rVV10 predicts that PtSn2Zr2S10 in P-3m1 (at 1.5 GPa) has a mean atomic volume of 21.6 A^3/atom. PET-OMat-S (machine-learned potential) predicts that ordered In0.5Al0.5BP2 in Pm has a mean atomic volume of 17.2 A^3/atom.